{"compound": "Mg₃WIr₄", "space_group": "P4/mmm", "method": "r²SCAN", "Ir-site V_zz [×10²¹ V/m²]": 2.38, "electric field gradient asymmetry η at the iridium nucleus": 0.28, "Ir quadrupolar coupling constant C_Q (absolute value) [MHz]": 47.0, "max. NQR freq. (Ir) [MHz]": 23.8}
{"compound": "Ba3Zn", "space_group": "P4/mmm", "method": "r²SCAN", "Zn-site V_zz [×10²¹ V/m²]": 1.18, "electric field gradient asymmetry η at the zinc nucleus": 0.00, "Zn quadrupolar coupling constant C_Q (absolute value) [MHz]": 3.50, "max. NQR freq. (Zn) [MHz]": 1.05}
{"compound": "Sc₄Au₂ZnGa", "space_group": "R3̄m", "method": "r²SCAN", "Au-site V_zz [×10²¹ V/m²]": 2.01, "electric field gradient asymmetry η at the gold nucleus": 0.00, "Au quadrupolar coupling constant C_Q (absolute value) [MHz]": 26.5, "max. NQR freq. (Au) [MHz]": 13.3}
{"compound": "NaIrCl₄", "space_group": "C2/m", "method": "r2SCAN+rVV10", "Ir-site V_zz [×10²¹ V/m²]": -22.2, "electric field gradient asymmetry η at the iridium nucleus": 0.23}
{"compound": "C12H12HgN6O8", "space_group": "P-1", "method": "r2SCAN+rVV10", "Hg-site V_zz [×10²¹ V/m²]": -39.0, "electric field gradient asymmetry η at the mercury nucleus": 0.68, "Hg quadrupolar coupling constant C_Q (absolute value) [MHz]": 365, "max. NQR freq. (Hg) [MHz]": 196}
{"compound": "Tm₃Pt₂Ga₉", "space_group": "Immm", "method": "r²SCAN", "Pt-site V_zz [×10²¹ V/m²]": -1.55, "electric field gradient asymmetry η at the platinum nucleus": 0.30}
{"compound": "CaLaPdPt", "space_group": "Amm2", "method": "r²SCAN", "Pt-site V_zz [×10²¹ V/m²]": -17.7, "electric field gradient asymmetry η at the platinum nucleus": 0.44}
{"compound": "Rh₂PtZn₄", "space_group": "I4/mmm", "method": "r²SCAN", "Pt-site V_zz [×10²¹ V/m²]": 21.2, "electric field gradient asymmetry η at the platinum nucleus": 0.00}
{"compound": "BaHgSbH", "space_group": "P3m1", "method": "r2SCAN+rVV10", "Hg-site V_zz [×10²¹ V/m²]": -6.61, "electric field gradient asymmetry η at the mercury nucleus": 0.00}
{"compound": "PdPtGa₂", "space_group": "P2₁", "method": "r²SCAN", "Pt-site V_zz [×10²¹ V/m²]": 1.28, "electric field gradient asymmetry η at the platinum nucleus": 0.63}
{"compound": "Mg₈Au₂In", "space_group": "C2/m", "method": "r²SCAN", "Au-site V_zz [×10²¹ V/m²]": 10.6, "electric field gradient asymmetry η at the gold nucleus": 0.52, "Au quadrupolar coupling constant C_Q (absolute value) [MHz]": 140, "max. NQR freq. (Au) [MHz]": 73.1}
{"compound": "AuSnNb₂S₄", "space_group": "P3̄m1", "method": "r²SCAN", "Au-site V_zz [×10²¹ V/m²]": -40.6, "electric field gradient asymmetry η at the gold nucleus": 0.00, "Au quadrupolar coupling constant C_Q (absolute value) [MHz]": 537, "max. NQR freq. (Au) [MHz]": 269}
{"compound": "CsAgHg₂Cl₆", "space_group": "C2/c", "method": "r2SCAN+rVV10", "Hg-site V_zz [×10²¹ V/m²]": -44.1, "electric field gradient asymmetry η at the mercury nucleus": 0.06, "Hg quadrupolar coupling constant C_Q (absolute value) [MHz]": 412, "max. NQR freq. (Hg) [MHz]": 206}
{"compound": "LaMgAuZn₂", "space_group": "Imm2", "method": "r²SCAN", "Au-site V_zz [×10²¹ V/m²]": -17.9, "electric field gradient asymmetry η at the gold nucleus": 0.51, "Au quadrupolar coupling constant C_Q (absolute value) [MHz]": 237, "max. NQR freq. (Au) [MHz]": 123}
{"compound": "BaIr₄B₄", "space_group": "P4₂/n", "method": "r²SCAN", "Ir-site V_zz [×10²¹ V/m²]": -11.2, "electric field gradient asymmetry η at the iridium nucleus": 0.29}
{"compound": "TaIrAl₂", "space_group": "P4/mmm", "method": "r²SCAN", "Ir-site V_zz [×10²¹ V/m²]": 13.6, "electric field gradient asymmetry η at the iridium nucleus": 0.00}
{"compound": "Ba5IrAg2", "space_group": "C2/c", "method": "r²SCAN", "Ir-site V_zz [×10²¹ V/m²]": 6.22, "electric field gradient asymmetry η at the iridium nucleus": 0.35, "Ir quadrupolar coupling constant C_Q (absolute value) [MHz]": 123, "max. NQR freq. (Ir) [MHz]": 62.6}
{"compound": "Ti4RhIr2", "space_group": "R-3m", "method": "r²SCAN", "Ir-site V_zz [×10²¹ V/m²]": 2.70, "electric field gradient asymmetry η at the iridium nucleus": 0.00, "Ir quadrupolar coupling constant C_Q (absolute value) [MHz]": 53.2, "max. NQR freq. (Ir) [MHz]": 26.6}
{"compound": "Y₂Cu₃AuAl₄", "space_group": "P4̄m2", "method": "r²SCAN", "Au-site V_zz [×10²¹ V/m²]": -11.6, "electric field gradient asymmetry η at the gold nucleus": 0.00, "Au quadrupolar coupling constant C_Q (absolute value) [MHz]": 153, "max. NQR freq. (Au) [MHz]": 76.7}
{"compound": "Sr5InAl2", "space_group": "I4/mcm", "method": "r²SCAN", "In-site V_zz [×10²¹ V/m²]": 0.53, "electric field gradient asymmetry η at the indium nucleus": 0.00, "In quadrupolar coupling constant C_Q (absolute value) [MHz]": 9.91, "max. NQR freq. (In) [MHz]": 1.65}
{"compound": "Ru5IrGa6", "space_group": "Immm", "method": "r²SCAN", "Ir-site V_zz [×10²¹ V/m²]": -1.68, "electric field gradient asymmetry η at the iridium nucleus": 0.84, "Ir quadrupolar coupling constant C_Q (absolute value) [MHz]": 33.2, "max. NQR freq. (Ir) [MHz]": 18.4}
{"compound": "LaRhIrGa2", "space_group": "I-4m2", "method": "r²SCAN", "Ir-site V_zz [×10²¹ V/m²]": 9.78, "electric field gradient asymmetry η at the iridium nucleus": 0.00, "Ir quadrupolar coupling constant C_Q (absolute value) [MHz]": 193, "max. NQR freq. (Ir) [MHz]": 96.5}
{"compound": "Sc₂PtAl", "space_group": "P4/mmm", "method": "r²SCAN", "Pt-site V_zz [×10²¹ V/m²]": -12.4, "electric field gradient asymmetry η at the platinum nucleus": 0.00}
{"compound": "SrLaAuTe₃", "space_group": "Pnma", "method": "r2SCAN+rVV10", "Au-site V_zz [×10²¹ V/m²]": 41.6, "electric field gradient asymmetry η at the gold nucleus": 0.13, "Au quadrupolar coupling constant C_Q (absolute value) [MHz]": 550, "max. NQR freq. (Au) [MHz]": 276}
{"compound": "CaHgSn", "space_group": "P6₃mc", "method": "r²SCAN", "Hg-site V_zz [×10²¹ V/m²]": 9.32, "electric field gradient asymmetry η at the mercury nucleus": 0.00}
{"compound": "L10 VIr", "method": "r²SCAN", "Ir-site V_zz [×10²¹ V/m²]": 10.4, "electric field gradient asymmetry η at the iridium nucleus": 0.04}
{"compound": "La₂Pd₆Au", "space_group": "P3̄m1", "method": "r²SCAN", "La-site V_zz [×10²¹ V/m²]": 0.92, "La quadrupolar coupling constant C_Q (absolute value) [MHz]": 4.58, "max. NQR freq. (La) [MHz]": 0.982}
{"compound": "Pd₂PtZn₅", "space_group": "I4/mmm", "method": "r²SCAN", "Pt-site V_zz [×10²¹ V/m²]": -6.02, "electric field gradient asymmetry η at the platinum nucleus": 0.00}
{"compound": "Ba₂Ga", "space_group": "I4/mmm", "method": "r2SCAN+rVV10", "Ba-site V_zz [×10²¹ V/m²]": 4.98, "electric field gradient asymmetry η at the barium nucleus": 0.00, "Ba quadrupolar coupling constant C_Q (absolute value) [MHz]": 28.4, "max. NQR freq. (Ba) [MHz]": 14.2, "Ga-site V_zz [×10²¹ V/m²]": -1.38, "electric field gradient asymmetry η at the gallium nucleus": 0.00}
{"compound": "NbRh₂Au", "space_group": "P4/mmm", "method": "r²SCAN", "Au-site V_zz [×10²¹ V/m²]": -6.59, "electric field gradient asymmetry η at the gold nucleus": 0.00, "Au quadrupolar coupling constant C_Q (absolute value) [MHz]": 87.1, "max. NQR freq. (Au) [MHz]": 43.5}
{"compound": "Ca₆Au₂P", "space_group": "P2₁/c", "method": "r²SCAN", "Au-site V_zz [×10²¹ V/m²]": 15.9, "electric field gradient asymmetry η at the gold nucleus": 0.50, "Au quadrupolar coupling constant C_Q (absolute value) [MHz]": 211, "max. NQR freq. (Au) [MHz]": 110}
{"compound": "Y4Mg3Pt2", "space_group": "P2/m", "method": "r²SCAN", "Pt-site V_zz [×10²¹ V/m²]": 27.3, "electric field gradient asymmetry η at the platinum nucleus": 0.66}